DFT results

PBEsol+DMFT run on Sc2Ni3Ge (space group P63/mmc) finished: largest long-lived d-shell local moment in the paramagnetic state = 0.060 μ_B, maximum equal-time d-shell moment = 1.018 μ_B, effective mass enhancement = 1.200
DFT (r2SCAN) run on CoPt4Ni4 (space group I4/mmm) finished: D(E) averaged from about 0.4 eV below to about 0.4 eV above EF = 1.015 states/eV per atom, spin polarization near EF = -57.73 %, largest atomic spin magnetic moment = 2.149 μ_B
OFR2 run on Al2AgCuCo (space group Cmcm) finished: magnetic moment per atom = 0.34 Bohr magnetons per atom
SG4 run on W5RuIr4 (space group P4/mmm) finished: D(E) averaged from about 0.2 eV below to about 0.2 eV above EF = 0.581 states/eV per atom